{"formula": "cubic BiPtDy", "sg": "No. 216", "case": "+1% isotropic strain within the (001) plane", "xc": "DFT-PBE", "remark": "doubtful: the cells may be in different spin or electronic states, so their differences needn't come from the stated change", "density of states within about 0.2 eV of the Fermi level [states/eV per atom]": 2.539, "mean Fermi velocity [10⁵ m/s]": 0.622, "spin polarisation near the Fermi level [%]": -90.38, "largest spin moment on one atom [μB]": 4.732, "energy relative to the unstrained cell [meV/atom]": -12.24, "mean in-plane stress, positive in tension [GPa]": 1.156}